Computed values

According to r2SCAN+rVV10//rev-vdW-DF2, the surface reaction RuOF4(ads) + Si(CH3)3(ads) → RuOF3(ads) + SiF(CH3)3(ads) on Ru(0001) (remark: this method puts whole depositions too far uphill) has a reaction energy (each species adsorbed separately) of -0.52 eV. At the RPBE//rev-vdW-DF2 level, *CH3C(C)CH2 → *CH3C(C)CH + *H over Mo(110) (remark: not checked against measurements) shows a reaction energy (each species adsorbed separately) of -0.47 eV.